{"formula": "CdAg4Ge2S7", "sg": "#9", "xc": "HSE06 + SOC", "undoped conductivity over relaxation time (best conducting, 900 K) [×10¹⁸ per Ω m s]": 9.9e-05, "undoped conductivity over relaxation time (second, 900 K) [×10¹⁸ per Ω m s]": 8.1e-05, "undoped conductivity over relaxation time (third, 900 K) [×10¹⁸ per Ω m s]": 7.8e-05}
{"formula": "eldfellite (sodium iron(III) sulfate)", "case": "at 300 K", "xc": "r²SCAN+U", "median lifetime (heat carriers along the best direction) [ps]": 1.5}
{"formula": "YAuIn2", "sg": "P4/mmm", "case": "197Au Mössbauer spectrum", "xc": "r²SCAN", "quadrupole splitting (Au) [mm/s]": 0.33, "field gradient Vzz (Au) [×10²¹ V/m²]": 3.10, "field gradient's asymmetry (Au)": 0.00}
{"formula": "Ba6Ge2N", "sg": "#14", "xc": "r²SCAN", "net moment [μB per atom]": 0.0}